{"formula": "Dy-doped monoclinic HfO₂ (P21/c) with Dy on 18.8% of cation sites and charge-compensating vacancies on 4.69% of O sites", "case": "zero stress, one Hf₂₆Dy₆O₆₁ special quasirandom structure (SQS)", "xc": "r2SCAN+rVV10", "remark": "not checked against measurements", "Hill average of the bulk modulus, K_H [GPa]": 186, "G_VRH [GPa]": 89}
{"formula": "amorphous In-Ga-Zn oxide (In:Ga:Zn = 4:1:1)", "case": "O atom (of a hydroxyl; neighbours In at 2.10 Å (which has 5 O), In at 2.13 Å (5 O); H at 1.014 Å; 1.01 Å from the defect) at interstitial H (charge -1; as a hydroxyl; nearest metals In at 2.4 Å, In at 2.4 Å, In at 2.5 Å, In at 2.9 Å and Ga at 3.0 Å)", "xc": "r2SCAN", "remark": "such values missed their lab check; a learned potential made the glass; metals trap two of the electrons, and in HSE06 such forms are almost never as stable as charge +1; includes a lasting rearrangement of the glass; the sign means little, as η is near 1", "nuclear quadrupole coupling constant C_Q of ¹⁷O [MHz]": 3.97, "asymmetry parameter of the nuclear quadrupole interaction": 0.77}
{"formula": "Hf₀.₅Zr₀.₅O₂ (polar orthorhombic Pca2₁) doped with La on 6.25% of the cation sublattice and charge-balanced by vacancies on 1.56% of O sites", "case": "Hf₁₅Zr₁₅La₂O₆₃ SQS supercell, one configuration, matched to the polar phase's (111) plane at -3% biaxial strain, own lowest-energy orientation", "xc": "HSE06 on r2SCAN+rVV10 geometries", "remark": "not checked against measurements", "energy relative to the polar o-phase (Pca2_1) film [meV per formula unit]": -1.5}
{"formula": "N dangling bond bonded to three Ga, close to the interface of Si₃N₄ on polar GaN faces", "case": "0.8 Å into the GaN from interface 2, the N face, (000-1), of GaN against Si3N4, total charge 0, reaction: N-H → bare N + H on a nearby anion", "xc": "r2SCAN", "remark": "one path at one site in one model; not checked against measurements", "barrier for the forward reaction [eV]": 0.73, "activation energy for the reverse reaction, E_a,r [eV]": 0.62, "reaction energy [eV]": 0.11}
{"formula": "interstitial hydrogen in amorphous indium gallium oxide (In:Ga = 1:1)", "case": "In-bound H in charge state -1, bond length 1.74 Å, min. H···O separation 2.63 Å", "xc": "r2SCAN", "remark": "a learned potential made the glass; this method's wavenumbers just missed their lab check", "highest-frequency H vibrational mode (harmonic) [cm-1]": 1693, "Bader atomic charge of H [e]": -0.36}
{"formula": "*CHNH → *HCN + *H on t-WSi₂(112) (tetragonal phase, Si-terminated)", "xc": "harmonic transition-state theory on RPBE//rev-vdW-DF2", "log10 k_fwd (s⁻¹) at 200 °C": 4.0, "log10 k_fwd (s⁻¹) at 300 °C": 5.6, "log10 k_fwd (s⁻¹) at 400 °C": 6.7}
{"formula": "RuSi", "sg": "Pm3̄m", "case": "randomly distributed Si vacancies, concentration 6% on the silicon sublattice, 2.8 per 100 sites overall", "xc": "LDA on PBEsol geometries", "DOS at E_F [states/(eV atom)]": 0.21}
{"formula": "rock-salt MgO", "case": "magnesium vacancy (V_Mg), charge +1, spin 3/2, about C2v symmetry, nucleus: O with 5 Mg at 2.12 to 2.23 Å, 2.97 Å from the atom with the most spin", "xc": "HSE06", "remark": "HSE06, which gave the structure, may spread the hole too far", "oxygen-17 hyperfine interaction tensor eigenvalue closest to zero [MHz]": 19.7, "¹⁷O HFC principal value A_ii (second largest in magnitude) [MHz]": 21.7, "largest-magnitude principal value of the ¹⁷O hyperfine tensor [MHz]": -86.5, "core-polarisation term of the isotropic ¹⁷O HFCC [MHz]": 30.7}
{"formula": "isolated system of one neutral niobium atom and one neutral iodine atom", "case": "state: lowest found, energy reference: free atoms", "xc": "scalar-relativistic CCSD(T)", "remark": "not checked against measurements", "E_int at R = 0.8 Å [eV]": 628.7, "E_int at R = 0.9 Å [eV]": 400.6, "E_int at R = 1 Å [eV]": 265.8, "E_int at R = 1.1 Å [eV]": 179.4, "E_int at R = 1.2 Å [eV]": 121.6, "E_int at R = 1.3 Å [eV]": 83.14}
{"formula": "bare TiN(100)", "case": "Ta atom (bonded to 5 N, and to N of the surface) of intact adsorbed Ta(NMe2)5, coverage 0.86 per nm²", "xc": "RPBE ΔSCF on r2SCAN+rVV10 geometries", "remark": "not checked against measurements; less sure for a transition metal in a compound", "core-level Ta 4f7/2 binding-energy shift (relative to Ta bonded to 5 N in gaseous Ta(NMe2)5, after adding the adsorbate-free surface's work function) [eV]": -2.17}
{"formula": "gas-phase reaction PtCl2(cod) → PtCl2 + cod", "case": "cod: 1,5-cyclooctadiene", "xc": "r2SCAN-D4//PBE0-D3(BJ)", "remark": "not checked against measurements; spin-orbit coupling is treated only roughly", "bond dissociation enthalpy at 298 K [kJ mol⁻¹]": 308.6}
{"formula": "gaseous PH2Me", "case": "name: methylphosphine", "xc": "binary-encounter-Bethe (BEB) theory on Hartree-Fock orbitals with an ωB97M-V threshold", "remark": "not checked against measurements", "ionization rate constant K_iz for Maxwellian electrons at T_e = 2 eV [m³/s]": 2.4e-16, "ionization rate constant K_iz for Maxwellian electrons at T_e = 3 eV [m³/s]": 1.8e-15, "ionization rate constant K_iz for Maxwellian electrons at T_e = 5 eV [m³/s]": 1.1e-14, "ionization rate constant K_iz for Maxwellian electrons at T_e = 10 eV [m³/s]": 5.5e-14}
{"formula": "a-InGaZnO₄ (cooling rate 3 K/ps)", "case": "O atom (bonded to 1 In, 1 Ga and 1 Zn; 3.04 Å from the defect) at an O vacancy (charge 0; the missing O was bonded to 2 Ga and 1 Zn; nearest metals Ga at 1.4 Å, Zn at 1.4 Å, Ga at 2.1 Å, Zn at 3.5 Å and Zn at 3.6 Å)", "xc": "HSE06 on r2SCAN geometries", "remark": "such values missed their lab check; a learned potential made the glass", "nuclear quadrupole coupling constant C_Q of ¹⁷O [MHz]": 3.55}
{"formula": "bilayer of a-Al₂O₃ on top of a-InGaZn₄O₇", "case": "mean line of the regular Al atoms inside the amorphous Al2O3 in a stack", "xc": "PBEsol on HSE06 geometries", "remark": "one small model of the interface; the frozen core made Al's shifts 12% off in test molecules", "RMS deviation of per-atom initial-state Al 2p shifts from their mean [eV]": 0.28}
{"formula": "HF adsorption on the bare tetragonal-phase SrTiO₃(001) slab, TiO₂ termination", "case": "molecular adsorbate, areal density 0.83 nm⁻²", "xc": "r2SCAN+rVV10", "remark": "not checked against measurements; the real surface's reconstruction is left out; at best metastable, as a reacted form is lower in r2SCAN+rVV10", "adsorption energy E_ads (negative = exothermic) [eV]": -0.55}
{"formula": "missing O atom with H added, near the boundary of amorphous SiO₂ on amorphous InGaZnO₄", "case": "6.3 Å into the a-InGaZnO₄ from interface 2", "xc": "HSE06", "remark": "one site in one model; an unsure charge correction; a lower structure may be missing; the passivant doesn't stay bonded at the defect; not checked against measurements", "binding energy with respect to atomic H (positive = exothermic binding) at E_F = E_V of amorphous InGaZnO₄ [eV]": 5.45, "H binding energy with E_F at midgap of a-InGaZnO₄ (free-atom reference, positive = bound) [eV]": 4.14, "E_b(H) at E_F = E_C of a-InGaZnO₄ (vs. free H atom, E_b > 0 means bound) [eV]": 2.82}
{"formula": "intermediate in the aqueous oxidation of the Si-H bond of Si(OH)-H on an edge of a ten-atom cage cut from silicon and capped with H, as on a (100) face (a cluster model of silicon) by HO2⁻", "case": "3 further explicit waters, etchant at 1 mol/L, multistep oxidation; at this point: adduct", "xc": "B3LYP-D4/C-PCM", "Si–H(leaving group) distance [angstrom]": 1.557}
{"formula": "the gas-phase dissociative electron attachment e⁻ + ZnMe(GeH3) → ZnMe + GeH3⁻", "xc": "B2GP-PLYP-D3(BJ)//ωB97X-D3(BJ)", "remark": "not checked against measurements", "0 K thermochemical threshold energy [eV]": 1.39}
{"formula": "Ru", "sg": "P6₃/mmc", "case": "large single-layer 2D island on the (101̄0) terrace, unreconstructed surface, 2D Wulff shape from step edges parallel to [1̄21̄0] and [0001], T = 0 K", "xc": "RPBE on rescaled PBEsol geometries", "remark": "the same calculation in r2SCAN+rVV10 missed its lab check", "island width ratio w_max/w_min": 2.90, "L_step/L_total for island edges along [1̄21̄0] [%]": 73, "L_step/L_total for island edges along [0001] [%]": 27}
{"formula": "amorphous indium zinc oxide with an atomic In:Zn ratio of 1:3", "case": "In atom (neighbours O at 2.09, 2.12, 2.14, 2.19 and 2.23 Å; nearest metal Zn at 2.98 Å; 2.37 Å from the defect) at an O vacancy holding one H (charge 0; as H on metal; the missing O was bonded to 2 In and 2 Zn; nearest metals Zn at 2.0 Å, In at 2.1 Å, In at 2.4 Å, Zn at 3.0 Å and Zn at 3.1 Å)", "xc": "HSE06 on r2SCAN geometries", "remark": "not checked against measurements; a learned potential made the glass; this method's Ga and In couplings were 30 to 70% too small in two measured radicals; the isotropic part lacks core polarization; this form is never the stable one in HSE06", "A_iso(¹¹⁵In) [MHz]": -20.2, "A_min(¹¹⁵In) (hyperfine principal value of smallest magnitude) [MHz]": -19.6, "A_mid(¹¹⁵In) (hyperfine principal value of intermediate magnitude) [MHz]": -20.1, "¹¹⁵In A-tensor principal value (largest by absolute value) [MHz]": -21.0}
{"formula": "wurtzite ZnO", "sg": "P6₃mc", "case": "vacancy–aluminum complex (V_Zn–Al_Zn), charge +1, spin 1, about Cs symmetry, nucleus: Al with 4 O at 1.73 to 1.81 Å, part of the defect, 4.8 Å from the atom with the most spin", "xc": "PBEsol on HSE06 geometries", "²⁷Al C_Q [MHz]": -5.67, "atomic spin population (Voronoi partitioning) [electrons]": 0.000}
{"formula": "formation of cyclo[CCCH₂CHCCCH₂CH]* and H* from cyclo[CCCH₂CHCCHCH₂CH]* on the Ir(111) facet", "xc": "r2SCAN+rVV10//rev-vdW-DF2", "remark": "the same calculation in rev-vdW-DF2 missed its lab check", "activation energy (E_a) relative to the adsorbed reactant state [eV]": 0.53}
{"formula": "aqueous half-reaction [SnF4(H2O)2] + 2 e⁻ ⇌ [SnF4]²⁻ + 2 H2O", "xc": "ωB97M-V/SMD//B3LYP-D4 with no outer waters and a literature proton hydration energy", "remark": "this method missed its lab check; the method's mean absolute error on like measurements is 0.49 V", "E°_red (vs. SHE) [V]": -0.09}
{"formula": "gas-phase electron-impact dissociative ionization e + C₂F₅CN → C₂F₅⁺ + CN + 2e", "case": "parent molecule: pentafluoropropionitrile", "xc": "PBE0-D3(BJ)//ωB97X-D3(BJ)", "0 K thermochemical threshold energy [eV]": 14.04}